Q: What does PET-OMat-S (machine-learned potential) give for AlWN2 [P-3m1]?
A: The formation energy is -0.68 eV per atom.

Task: estimate the DFT (PBE) result for monoclinic AlCdIr4B4 [C2/m, #12] (remark: doubtful: it includes the strain energy of another functional's geometry).
Answer: formation energy -0.25 eV per atom

Task: estimate the DFT (PBEsol) result for low-temperature Sn2Ni3 (under biaxial strain of +1% in the (001) plane).
Answer: longest distance from Ni to its first shell of neighbours 2.862 Å and strain normal to the (001) plane -0.856 %

Q: What does r²SCAN+D3(BJ) give for tetragonal Bi2Te [P4/nmm, #129] (external pressure of 1 GPa)?
A: The density of states within about 0.2 eV of the Fermi level is 0.530 states/eV per atom.

Task: estimate the DFT (r2SCAN) result for orthorhombic SrF2 [Pnma, #62] (remark: doubtful: it includes the strain energy of another functional's geometry).
Answer: energy relative to the fluorite structure 29.16 meV/atom

Task: estimate the DFT (LDA) result for monoclinic Ga3InP3As [Cm, #8] (under biaxial strain of -3% in the (001) plane).
Answer: electron effective mass 0.10 electron masses

Q: What does DFT (PBE) give for trigonal WZrHfN3 [P3m1, #156]?
A: The volume is 11.3 Å³ per atom.

Q: What does DFT (PBE) give for orthorhombic SnGeN2 [Ima2, #46] (under biaxial strain of +0.5% in the (001) plane) (remark: doubtful: the differences between the cells may be largely numerical noise or rounding)?
A: The electron effective mass is 0.28 electron masses.